| Crystal | Symmetry | Case | Method | Result | observed |
|---|---|---|---|---|---|
| zinc orthosilicate | Pbam, No. 55 | - | AM05 | theoretical minimum direct energy gap 2.307 eV | Zn2SiO4 (willemite, R-3): band gap = 5.4 eV |
| 4H-carborundum | - | started as P63mc | Tersoff (force field) | relative energy vs. the P3m1 polymorph 0.00 meV atom⁻¹ | - |